Simulation summary

compound & symmetry & system & theory & remark & result \\
\hline
Ru(0001) with O adatoms occupying 25% of the hcp hollow sites in a (2×2) array & - & reaction Hf(NEtMe)4 → C12H31HfN4* + H* (by C-H scission, on the surface's metal atoms; Hf(NEtMe)4 = tetrakis(ethylmethylamido)hafnium), 1.01 nm² supercell, gas pressure 10 Pa & transition-state theory on optB88-vdW//r2SCAN+rVV10 & r2SCAN+rVV10 missed its lab check on sticking probabilities; assumes that the H is carried off; crowded by its periodic images; with estimated vibrations & log10 of the net rate per site in s⁻¹, ignoring competing reactions (150 °C) 4.1; log10 of the net rate per site in s⁻¹, ignoring competing reactions (250 °C) 4.1; log10 of the net rate per site in s⁻¹, ignoring competing reactions (350 °C) 4.0; log10 of the net rate per site in s⁻¹, ignoring competing reactions (450 °C) 4.0 \\
hafnium monosilicide (HfSi) & Pnma & Si-rich by 0.2 at.% & PBEsol + dilute-defect thermodynamics & the same calculation in r2SCAN missed its lab check on diffusion in compounds & effective activation energy at 300 °C of diffusion by the Si vacancy, formation plus migration (along c) 7.38 eV; effective activation energy at 300 °C of diffusion by the Hf antisite-vacancy pair, formation plus migration (along c) 14.15 eV; effective activation energy at 300 °C of diffusion by the Si interstitial, formation plus migration (along c) 4.73 eV \\
pair of neutral H and Ir atoms in vacuum & - & head-on approach along the lowest potential curve found, at the stated c.m. energy & scalar-relativistic PBE0 & not checked against measurements; lacks spin-orbit coupling, which matters here & distance of closest approach (at 1 eV) 1.105 Å; distance of closest approach (at 3 eV) 1.045 Å; distance of closest approach (at 10 eV) 0.915 Å; distance of closest approach (at 30 eV) 0.746 Å; distance of closest approach (at 100 eV) 0.544 Å \\
amorphous HfO2 surface bearing 6.7 OH groups per nm² & - & reaction [C4H10O3Si]H* + HfCp(NMe2)3 → [C4H10O3Si]Hf(C5H5)(NMe2)2* + HNMe2 (HfCp(NMe2)3 = (cyclopentadienyl)tris(dimethylamido)hafnium) at a full inhibitor layer of butyltrihydroxysilane (bound by Si(nBu)(OH)3 + OH* → SiC4H11O3* + H2O; 4.2 per nm²), less one molecule per cell,, surface cell area 1.19 nm² & rev-vdW-DF2//r2SCAN+rVV10 & not checked against measurements; an unconfirmed saddle; one patch of a glass that a learned potential made; the reference layer relaxed to a lower form & transition-state energy (relative to the separated reactants) -0.61 eV; activation barrier (from the adsorbed state) 0.17 eV \\
bare rutile TiO2(110) & - & etch step CH3Cl(g) → CH3 (on 1 O) + Cl (on 1 Ti) (CH3Cl breaking its C-Cl bond), 1.15 nm² cell & HSE06-D3(BJ)//r2SCAN+rVV10 & not checked against measurements; sensitive to the slab's thickness & adsorption energy before reaction (negative if bound) -0.74 eV; reaction energy (from the separated reactants to the product) -1.43 eV \\
copper (Cu) & Fm-3m & solute Ru on the (111) surface, surface: unreconstructed (557), step type: A, terrace width: 12.4 Å, step length per Ru: 7.6 Å, substitution site: step-edge Cu & GGA-PBEsol & - & magnetic moment of Ru 0.4 μB \\
NH2/NH-terminated β-Si3N4(0001) with 6.0 NH2 nm⁻² and 6.0 NH nm⁻² & - & N atom (in C2H9N2Si; bonded to 2 H and Si) of the adsorbed product of the step N-SiH(NMe2)2* + NH3 → N-SiH(NH2)(NMe2)* + HNMe2 (earlier: SiH(NMe2)3 binds at N-H and loses NMe2 as HNMe2), adsorbed at an areal density of 0.67/nm² & r2SCAN on r2SCAN+rVV10 geometries & the product may have lower forms & Bader charge of N (ground state) -1.63 e; Bader charge of N (with the core hole, counting its charge) -1.41 e; adsorbate's gain of Bader electrons with the core hole (which overstates the charge transfer) 0.11 \\
dissociation of adsorbed CH3CH2CH2 into adsorbed CH3CHCH2 and H on Mo(111) & - & - & rev-vdW-DF2 & not checked against measurements & reaction energy (each species adsorbed separately) -0.40 eV \\
gaseous IrF & - & name: iridium monofluoride & binary-encounter-Bethe (BEB) theory on Hartree-Fock orbitals with an ωB97M-V threshold & not checked against measurements; its ionization threshold is unsure; Hartree-Fock's electronic state may differ from DFT's & total electron-impact ionization cross section at 70 eV 6.37 Å²; total electron-impact ionization cross section at 100 eV 6.40 Å²; total electron-impact ionization cross section at 200 eV 5.42 Å²; total electron-impact ionization cross section at 500 eV 3.39 Å²; total electron-impact ionization cross section at 1000 eV 2.11 Å² \\
the reaction SiF4* → SiF3* + F* on Si/Ti-terminated Ti5Si3(0001) & - & - & rev-vdW-DF2 & not checked against measurements; the program warned about an electronic state & reaction energy (each species adsorbed separately) -1.48 eV \\
La10Si8O3 & P6/mmm & structure optimized with r2SCAN & PBEsol + Boltzmann transport with a constant mean free path & the same calculation in r2SCAN missed its lab check & apparent carrier density from the size of the mean Hall coefficient at 295 K 6.09 ×10²² cm⁻³; Hall mobility at 295 K per nm of mean free path 0.312 cm²/(V s) \\
an extra Ga atom in hydrogenated amorphous silicon carbonitride (SiCN:H) with 21% H & - & charge 0, mean over cells' lowest sites & r²SCAN & not checked against measurements; the glass is a bond-switching model; the guest binds to a flaw of the glass in some cells; the glass settled further in some cells & solution energy (against bulk Ga) 0.03 eV; solution energy (against a free Ga atom) -2.81 eV \\